Simulation summary

Compound  Case  Method  Remark  Result
perfect crystal of fcc Cu  tension normal to (113) at 0 K, lateral lattice fixed, no shear, smallest cell so no slip is possible, tensile stress positive  r²SCAN  -  normal stress σ at a strain of 0% 0.1 GPa; normal stress σ at a strain of 3% 6.0 GPa; normal stress σ at a strain of 6% 10.7 GPa; normal stress σ at a strain of 9% 14.6 GPa; normal stress σ at a strain of 12% 17.5 GPa; normal stress σ at a strain of 15% 19.8 GPa
Σ5 (310)[001] symmetric tilt grain boundary in bcc Mo  0 K tensile test along the boundary normal without Poisson contraction, 26-site bicrystal, smallest width 3.2 Å, boundary separation 13 Å, cutoff energy 450 eV, strain referenced to the pristine bicrystal length, tensile positive  GGA-PBEsol  -  normal stress σ at a strain of 0% -0.4 GPa; normal stress σ at a strain of 3% 11.2 GPa; normal stress σ at a strain of 6% 20.4 GPa; normal stress σ at a strain of 9% 27.4 GPa; normal stress σ at a strain of 12% 32.6 GPa; normal stress σ at a strain of 13.5% 34.5 GPa
Cd segregated to a substitutional site at the Σ5 (210)[001] STGB in fcc Al  one cadmium atom for every 0.18 nm² of grain boundary, elongated normal to it at 0 K with transverse dimensions constrained, 32-site bicrystal of least width 4.0 Å, boundaries separated by 15 Å, strain based on the clean bicrystal's length, positive values tensile  r²SCAN  not fully relaxed  normal stress σ at a strain of 15% 5.1 GPa
Σ9 (114)[1-10] symmetric tilt bicrystal of bcc W with interstitial C at the grain boundary  one carbon atom for every 0.21 nm² of grain boundary, elongated normal to it at 0 K with transverse dimensions constrained, 34-site bicrystal of least width 4.5 Å, boundaries separated by 13 Å, strain based on the clean bicrystal's length, positive values tensile  r²SCAN  not fully relaxed  normal stress σ at a strain of 17.25% 26.0 GPa; normal stress σ at a strain of 18% 26.4 GPa
Tl substituting for Au at the Σ7 (321)[-111] symmetric tilt grain boundary in fcc Au  one thallium atom for every 0.32 nm² of grain boundary, elongated normal to it at 0 K with transverse dimensions constrained, 44-site bicrystal of least width 5.1 Å, boundaries separated by 12 Å, strain based on the clean bicrystal's length, positive values tensile  GGA-PBEsol  a rearranged structure's, as it has already given way in part  normal stress σ at a strain of 9% 5.9 GPa; normal stress σ at a strain of 12% 7.8 GPa; normal stress σ at a strain of 12.75% 8.2 GPa; normal stress σ at a strain of 13.5% 6.7 GPa; normal stress σ at a strain of 15% 6.7 GPa